Q: What does r2SCAN give for triclinic BiGeF$_5$ (space group P1, no. 1)?
A: The volume is 16.1 Å³/atom.

Q: What does r2SCAN give for LaMg3Sn2 (space group C2/m)?
A: The volume is 26.1 Å³/atom.

Q: What does r2SCAN give for Sc3Hf4TaN8 (space group R-3m)?
A: The volume is 11.3 Å³/atom.

Q: What does r2SCAN give for orthorhombic intermetallic ZrPdAl (space group Cmcm, no. 63)?
A: The volume is 17.7 Å³/atom.

Task: estimate the r2SCAN result for Ac2AsO2 (space group P-1).
Answer: volume 22.8 Å³/atom

Q: What does r2SCAN+rVV10 give for trigonal rubidium silver gallium bromide (RbAgGa$_2$Br$_8$) (space group P$\bar{3}$, no. 147)?
A: The volume is 31.0 Å³/atom.

Task: estimate the r2SCAN result for LaMg2Si2 (space group I4/mmm).
Answer: volume 21.6 Å³/atom

Task: estimate the r2SCAN result for tetragonal intermetallic Ca$_5$Pd$_2$Sn (space group I4/mcm, no. 140).
Answer: volume 28.0 Å³/atom

Task: estimate the r2SCAN result for tetragonal nickel zinc arsenide (Ni$_5$Zn$_2$As) (space group I4/mmm, no. 139).
Answer: volume 11.4 Å³/atom

Q: What does r2SCAN give for triclinic ordered Ba$_{0.1}$Sr$_{0.6}$Ca$_{0.3}$ (space group P$\bar{1}$, no. 2)?
A: The volume is 53.5 Å³/atom.

Q: What does r2SCAN give for Np2MnIr3 (space group R-3m)?
A: The volume is 18.0 Å³/atom.

Task: estimate the r2SCAN+U result for monoclinic barium vanadium oxide (Ba$_2$VO$_4$) (space group P2$_1$/c, no. 14).
Answer: volume 17.3 Å³/atom

Task: estimate the r2SCAN result for orthorhombic yttrium osmium boride (YOsB$_4$) (space group Pbam, no. 55).
Answer: volume 10.2 Å³/atom

Task: estimate the r2SCAN result for hexagonal intermetallic La$_5$AuSn$_3$ (space group P6$_3$/mcm, no. 193).
Answer: volume 31.9 Å³/atom

Q: What does r2SCAN give for SrAgZn2In (space group Imm2)?
A: The volume is 22.7 Å³/atom.

Task: estimate the r2SCAN result for trigonal Ba$_2$BrF$_3$ (space group P$\bar{3}$m1, no. 164).
Answer: volume 22.0 Å³/atom

Q: What does r2SCAN give for triclinic CuNbO$_3$Cl (space group P$\bar{1}$, no. 2)?
A: The volume is 14.4 Å³/atom.

Q: What does r2SCAN give for tetragonal barium palladium gallium silicide (Ba$_2$Pd$_4$Ga$_3$Si) (space group P$\bar{4}$m2, no. 115)?
A: The volume is 21.0 Å³/atom.

Task: estimate the r2SCAN+rVV10 result for Tl4CePu3S8 (space group R-3m).
Answer: volume 27.2 Å³/atom

Task: estimate the r2SCAN result for orthorhombic lanthanum palladium germanide (LaPdGe$_2$) (space group Immm, no. 71).
Answer: volume 21.0 Å³/atom

Q: What does r2SCAN+rVV10 give for tetragonal calcium gold bromide (CaAu$_2$Br$_8$) (space group I422, no. 97)?
A: The volume is 29.6 Å³/atom.

Task: estimate the r2SCAN result for tetragonal intermetallic Mg$_5$Pd$_4$Ag (space group P4/mmm, no. 123).
Answer: volume 16.2 Å³/atom

Task: estimate the r2SCAN result for cubic ordered Sr$_{0.5}$Ca$_{0.5}$Ir$_2$ (space group F$\bar{4}$3m, no. 216).
Answer: volume 18.4 Å³/atom

Q: What does r2SCAN+rVV10 give for orthorhombic thallium barium protactinium chloride (Tl$_2$BaPaCl$_8$) (space group Pmmm, no. 47)?
A: The volume is 30.4 Å³/atom.

Q: What does r2SCAN give for trigonal rubidium gallium oxide (Rb$_2$Ga$_4$O$_7$) (space group P$\bar{3}$1m, no. 162)?
A: The volume is 12.3 Å³/atom.

Task: estimate the r2SCAN+rVV10 result for monoclinic cesium barium cerium sulfide (Cs$_3$BaCe$_2$S$_6$) (space group C2/m, no. 12).
Answer: volume 32.3 Å³/atom

Task: estimate the r2SCAN+rVV10 result for K2NpZr2S6 (space group C2/m).
Answer: volume 25.6 Å³/atom

Q: What does r2SCAN give for monoclinic lanthanum copper phosphide (LaCu$_3$P$_2$) (space group C2/m, no. 12)?
A: The volume is 16.4 Å³/atom.

Q: What does r2SCAN give for tetragonal ruthenium zinc germanide (Ru$_2$Zn$_2$Ge) (space group P4/mbm, no. 127)?
A: The volume is 15.0 Å³/atom.

Task: estimate the r2SCAN+rVV10 result for cubic strontium tin chloride (SrSn$_3$Cl$_8$) (space group Pm$\bar{3}$m, no. 221).
Answer: volume 27.2 Å³/atom

Q: What does r2SCAN give for RhSi3P3 (space group P1)?
A: The volume is 16.6 Å³/atom.

Task: estimate the r2SCAN result for orthorhombic lanthanum gold silicide (La$_5$Au$_2$Si$_2$) (space group Cmce, no. 64).
Answer: volume 28.4 Å³/atom